| Formula | System | Functional | Remark | O K-edge onset energy (σ = 0.25 Mb) [eV] | E_centroid (O K-edge XAS, 528–548 eV) [eV] | E_peak (O K-edge XAS, peak 1 of 3) [eV] | O K-edge XAS peak position (peak 2 of 3) [eV] | O K-edge absorption peak energy (3rd of 3 peaks) [eV] |
|---|---|---|---|---|---|---|---|---|
| a-InGaZnO4 | O atom (neighbours Ga at 1.80 Å (which has 4 O), Ga at 1.88 Å (5 O), Zn at 1.92 Å (5 O)), sample 1, generated by quenching, no defect introduced, smeared by 1 eV, energy axis anchored to the peak position measured for ZnO | r2SCAN with a full core hole | such values missed their lab check; a learned potential made the glass | 532.57 | 538.97 | 534.7 | 537.7 | 539.9 |